Simulation summary

formula; space group; case; theory; remark; highest phonon wavenumber at q = 0 (without LO–TO splitting) [cm^-1]
MgZrIrIn; #216; -; PET-OMat-S (machine-learned potential); without LO-TO splitting; 280
Rb2Cd2SSe2; #12; -; PET-OMAD-S (machine-learned potential); without LO-TO splitting; 336
TiAgAl6; #123; -; PET-OMAD-S (machine-learned potential); without LO-TO splitting; 341
Ag2CdSe4; I41/a; -; r2SCAN; without LO-TO splitting; 241
Ti2Ge5C7; R3m; -; PBEsol; without LO-TO splitting; 761
Pt5Pb3; #65; -; PET-OMat-S (machine-learned potential); "doubtful: it relaxed to a cell whose proportions differ from the given one's by over 8%; without LO-TO splitting"; 133
BaCaHg2Al2; #164; -; HSE06; without LO-TO splitting; 250
C15 TiCo2; Fd-3m; -; r2SCAN; without LO-TO splitting; 383
Mg2Cu3As; #166; -; PBEsol; without LO-TO splitting; 292
MgPt2Si; #139; -; HSE06; without LO-TO splitting; 334
MgZn3S2Te2; #5; under uniaxial strain of -1.6% in the [100] direction; PET-OMat-S (machine-learned potential); without LO-TO splitting; 335
Li2CrOF5; #8; -; PBEsol; without LO-TO splitting; 1067
PbZnSSe; #186; pressurized to 3 GPa; LDA; without LO-TO splitting; 302
Ti2RuZn; #123; under uniaxial strain of +2% in the [001] direction; HSE06; without LO-TO splitting; 310
YZn2Ge; #123; under biaxial strain of +1.6% in the (001) plane; PBEsol; without LO-TO splitting; 212
Cd2Hg4SOTe4; #5; -; r2SCAN; without LO-TO splitting; 390
MgGa2Se4; I-4; -; PBEsol; without LO-TO splitting; 282
RbAu3Te2; #164; -; PBEsol; without LO-TO splitting; 207
Zr3TiO8; P-43m; +1.6% biaxial strain in the (001) plane; r2SCAN+D3(BJ)-ATM; without LO-TO splitting; 735
Ga2Al2N3P; #35; +1.5% (001) biaxial strain, out-of-plane dimension fixed; PBEsol; without LO-TO splitting; 574
TaAgGa2; #123; -; PBEsol; without LO-TO splitting; 211
Mg2AgInS4; Cm; -; PET-OMAD-S (machine-learned potential); without LO-TO splitting; 377
PbB2Se4; #97; -; r2SCAN; without LO-TO splitting; 707
Cr3N2; #166; -2.4% axial strain along [1-100] at fixed cross-section; PBEsol; without LO-TO splitting; 673
Zn5Se4Te; I-4m2; -; HSE06; without LO-TO splitting; 235
BaIr2Cu; R3m; -2.4% biaxial strain in the (0001) plane; PET-OMat-S (machine-learned potential); without LO-TO splitting; 230
V5Al; #65; -; PET-OMat-S (machine-learned potential); without LO-TO splitting; 383
BaPdAlSi2; #119; -; PBEsol; without LO-TO splitting; 348
Pb2SeTe; #187; -; PET-MAD-S 1.6 (machine-learned potential); without LO-TO splitting; 140
In2Al2N3As; Cmm2; -; PBEsol; without LO-TO splitting; 608
In2Al4P3Sb3; P3m1; -; MACE-MPA-0 (machine-learned potential); without LO-TO splitting; 409
Zn3SeTe2; #119; -; LDA; without LO-TO splitting; 227